According to GGA-PBEsol, sulfur atoms randomly occupying aluminum lattice sites in Al3Sc (scandium trialuminide) (space group Pm-3m) (defect-to-lattice-site ratio 2.9:100, corresponding to 4% of the aluminum positions) has a DOS at E_F of 0.36 states/(eV atom).